Calculated properties

We ran r2SCAN+rVV10 on the (11-20) face of NaNCO (space group R3m) (3.5 Å thick film) and found that its VBM depth below vacuum is 6.89 eV.
We ran DFT-PBE on the (100) surface of Cd4ZnTe5 (space group Imm2) (9.2 Å film) and found that its average nearest-neighbor distance is 2.748 angstrom, its extent of the slab's atomic coordinates along the surface normal is 7.543 angstrom and its shortest interatomic contact is 2.622 angstrom.
When a neutral O_i center in TiTaC2 (space group R-3m) (28-atom simulation cell, with respect to the elemental phases) is calculated with DFT-PBEsol, the formation enthalpy is 1.93 eV.
When a 2D form of HfZrS4 (space group C2/m) (2 layers thick) is calculated with r2SCAN+D3(BJ), the conduction band minimum below the vacuum level is 5.24 eV.
We ran PET-OMat-S (machine-learned potential) on the (11-20) surface of ScInN2 (space group R-3m) (8.1 Å film) and found that its surface energy per unit area is 1.93 J/m2.
We ran HSE06@PBE on the (110) face of Ga2AlSb3 (space group C2221) (17.4 Å thick film) and found that its VBM depth below vacuum is 4.83 eV.
We ran PET-OMat-S (machine-learned potential) on Fe5NiC2 (space group C2) and found that its Hill-averaged shear modulus G_H is 74.15 GPa, its Young's modulus (Voigt–Reuss–Hill average) is 198.1 GPa, its highest Γ-point phonon frequency of the simulation cell is 630.6 cm-1 and its formation energy referenced to the R-3c phases of Ni3C and Fe3C is 9.877 meV atom⁻¹.
When As substituting for C (site 1 of 3) in Ti6C5N (space group C2/m) (1 in 15) is calculated with DFT (r2SCAN), the mean density of states in a window of roughly ±0.4 eV centred on E_F is 0.213 states/eV per atom.